MACE-MPA-0 (machine-learned potential) predicts that strontium nickel ruthenium germanide (SrNiRuGe2) (space group F222, #22) (remark: doubtful: the cell and its end members may not have kept one structure) has an energy of mixing from SrRu2Ge2 and SrNi2Ge2 in the I4/mmm structure of -0.714 meV/atom.